Computed values

DyAl2Si2 (P-3m1), face: (0 0 1) by r²SCAN+rVV10 -> {0001} Wulff area fraction 6 %
TlSbTeO6 (P-31c), face: (0 0 1) by r²SCAN -> {0001} Wulff area fraction 62 %